Crystal  Symmetry  Functional  Volume [Å³ per atom]
Be3PoTe2  Imm2  r2SCAN+rVV10  23.3